Calculated properties

Formula & Space group & System & Theory & Result \\
\hline
CaNb3O6 & Immm & Cl substituting for O (site 3 of 3), 1 in 24 & MACE-MPA-0 (machine-learned potential) & energy of substitution 3.46 eV \\
Cl₆Mn₂Pb(112̄0) slab & P3̄1m, no. 162 & 9.7 Å thick layer & r2SCAN+rVV10 & electron affinity 3.70 eV \\